Calculated properties

| Formula | Case | Functional | Remark | log10 of the rate constant from the adsorbed state in s⁻¹ at 250 °C |
|---|---|---|---|---|
| bare Ru(0001) | reaction [C5H6O2]H* + AlMe2(OiPr) → [C5H6O2]AlMe(OiPr)* + CH4 (AlMe2(OiPr) = isopropoxodimethylaluminium) at a full inhibitor layer of acetylacetone (enol) (bound by Hacac → C5H7O2* + ½ H2; 2.5 per nm²), 1.57 nm² cell, gas at 10 Pa | transition-state theory on rev-vdW-DF2//r2SCAN+rVV10 | not checked against measurements; with estimated vibrations | -0.4 |
| amorphous Si3N4 surface with 4.3 NH2 nm⁻² and 4.3 NH nm⁻² | reaction Mo(NMe2)4 → MoC8H24N4* (in which the surface's N-Si bond parts; Mo(NMe2)4 = tetrakis(dimethylamido)molybdenum), supercell area 1.16 nm², p_gas = 10 Pa | transition-state theory on HSE06-D3(BJ)//r2SCAN+rVV10 | r2SCAN+rVV10 missed its lab check on sticking probabilities; a structure isn't fully relaxed; its edge-sharing tetrahedra may be unusually reactive; one patch of a glass that a learned potential made; the adsorbed and transition states count from slightly different forms of the surface; the slab has a lower form; with estimated vibrations | -3.0 |